{"formula": "amorphous In-Ga-Zn-O (In:Ga:Zn = 2:3:1)", "case": "O atom (bonded to 3 Ga; 2.36 Å from the defect) at an O vacancy holding one H (charge -1; as H on metal; the missing O was bonded to 1 In, 2 Ga and 1 Zn; nearest metals Zn at 1.6 Å, Ga at 2.0 Å, Ga at 2.1 Å, In at 2.5 Å and Ga at 2.9 Å)", "xc": "LAK on r2SCAN geometries", "remark": "such values missed their lab check; a learned potential made the glass; it may ionize in a larger cell; metals trap two of the electrons, and in HSE06 such forms are almost never as stable as charge +1", "NQCC C_Q for ¹⁷O [MHz]": 4.27}
{"formula": "amorphous In-Ga oxide (In:Ga = 1:2)", "case": "O atom (bonded to 1 In and 3 Ga at 1.90 to 2.26 Å), defect-free, quenched sample 6", "xc": "HSE06 on r2SCAN geometries", "remark": "such values missed their lab check; a learned potential made the glass; the sign means little, as η is near 1", "NQCC C_Q for ¹⁷O [MHz]": 1.60}
{"formula": "amorphous In-Zn oxide (In:Zn = 2:1)", "case": "O atom (bonded to 3 In and 1 Zn; 3.78 Å from the defect) at interstitial H (charge +1; as a hydroxyl; nearest metals Zn at 2.3 Å, In at 2.6 Å, In at 2.7 Å, In at 2.8 Å and In at 3.0 Å)", "xc": "HSE06 on r2SCAN geometries", "remark": "such values missed their lab check; a learned potential made the glass", "NQCC C_Q for ¹⁷O [MHz]": 2.75}
{"formula": "amorphous In-Ga-Zn-O (In:Ga:Zn = 4:1:1)", "case": "O atom (bonded to 2 In, 1 Ga and 1 Zn at 1.94 to 2.22 Å), no defects, quench #7", "xc": "r²SCAN", "remark": "such values missed their lab check; a learned potential made the glass; the sign means little, as η is near 1", "NQCC C_Q for ¹⁷O [MHz]": 2.84, "asymmetry parameter of the nuclear quadrupole interaction": 0.98}
{"formula": "amorphous In-Ga-Zn-O (In:Ga:Zn = 1:4:1)", "case": "O atom (bonded to 1 In, 1 Ga and 1 Zn at 1.82 to 2.12 Å), no defects, quench #8", "xc": "HSE06 on r2SCAN geometries", "remark": "such values missed their lab check; a learned potential made the glass", "NQCC C_Q for ¹⁷O [MHz]": 5.41}
{"formula": "amorphous indium-zinc oxide (1:5 In:Zn)", "case": "O atom (bonded to 4 Zn; 3.35 Å from the defect) at an O vacancy (charge 0; the missing O was bonded to 1 In and 3 Zn; nearest metals Zn at 1.7 Å, Zn at 1.9 Å, Zn at 2.0 Å, In at 2.6 Å and Zn at 3.1 Å)", "xc": "HSE06 on r2SCAN geometries", "remark": "such values missed their lab check; a learned potential made the glass; it may ionize in a larger cell", "NQCC C_Q for ¹⁷O [MHz]": -2.51}
{"formula": "amorphous In-Ga-Zn oxide (In:Ga:Zn = 1:1:2)", "case": "O atom (bonded to 1 In, 1 Ga and 2 Zn; 3.81 Å from the defect) at interstitial H (charge -1; as a hydroxyl; nearest metals Zn at 2.4 Å, Zn at 2.5 Å, Zn at 2.6 Å, Zn at 2.7 Å and In at 2.8 Å)", "xc": "HSE06 on r2SCAN geometries", "remark": "such values missed their lab check; a learned potential made the glass; it may ionize in a larger cell; metals trap two of the electrons, and in HSE06 such forms are almost never as stable as charge +1", "NQCC C_Q for ¹⁷O [MHz]": -2.13}
{"formula": "amorphous In-Ga-Zn-O (In:Ga:Zn = 1:3:2)", "case": "O atom (bonded to 2 Ga and 1 Zn; 3.74 Å from the defect) at interstitial H (charge -1; as a hydroxyl; nearest metals Zn at 2.3 Å, Zn at 2.4 Å, Ga at 2.6 Å, In at 2.6 Å and In at 3.0 Å)", "xc": "HSE06 on r2SCAN geometries", "remark": "such values missed their lab check; a learned potential made the glass; metals trap two of the electrons, and in HSE06 such forms are almost never as stable as charge +1", "NQCC C_Q for ¹⁷O [MHz]": 5.71}
{"formula": "amorphous Ga-Zn oxide (Ga:Zn = 1:5)", "case": "O atom (bonded to 2 Ga and 1 Zn at 1.83 to 2.01 Å), defect-free, quenched sample 3", "xc": "HSE06 on r2SCAN geometries", "remark": "such values missed their lab check; a learned potential made the glass", "NQCC C_Q for ¹⁷O [MHz]": 5.34}
{"formula": "amorphous Ga-Zn oxide (Ga:Zn = 1:2)", "case": "O atom (bonded to 1 Ga and 2 Zn; 1.56 Å from the defect) at interstitial H (charge +1; as a hydroxyl; nearest metals Zn at 2.3 Å, Zn at 2.5 Å, Ga at 2.6 Å, Zn at 2.8 Å and Zn at 2.9 Å)", "xc": "LAK on r2SCAN geometries", "remark": "such values missed their lab check; a learned potential made the glass", "NQCC C_Q for ¹⁷O [MHz]": 3.11}
{"formula": "amorphous indium-zinc oxide (1:1 In:Zn)", "case": "O atom (bonded to 4 In; 3.08 Å from the defect) at an O vacancy (charge +2; the missing O was bonded to 4 In; nearest metals In at 2.3 Å, In at 2.5 Å, In at 2.7 Å, In at 2.8 Å and Zn at 3.1 Å)", "xc": "HSE06 on r2SCAN geometries", "remark": "such values missed their lab check; a learned potential made the glass; includes a lasting rearrangement of the glass", "NQCC C_Q for ¹⁷O [MHz]": 2.27}
{"formula": "amorphous In-Ga-Zn-O (In:Ga:Zn = 2:1:3)", "case": "O atom (bonded to 1 In, 1 Ga and 2 Zn; to 2 In, 1 Ga and 2 Zn without the defect; 3.48 Å from the defect) at interstitial H (charge -1; as H on metal; nearest metals Zn at 1.9 Å, In at 1.9 Å, Zn at 2.1 Å, Zn at 2.2 Å and In at 3.4 Å)", "xc": "HSE06 on r2SCAN geometries", "remark": "such values missed their lab check; a learned potential made the glass; usually not the lowest form at this charge; includes a lasting rearrangement of the glass; the sign means little, as η is near 1", "NQCC C_Q for ¹⁷O [MHz]": -1.69}